Formula	Case	Theory	Remark	Stable charge with the Fermi level at the VBM of amorphous ZrO2 [e]	Stable charge with the Fermi level at the CBM of amorphous ZrO2 [e]
oxygen vacancy near the a-ZrO$_2$/a-Al$_2$O$_3$ interface	3.1 Å from interface 2 in a-ZrO$_2$, coordinated by 2 Zr	HISS	one site in one model; shallow levels aren't counted; a lower structure may be missing	2	0.00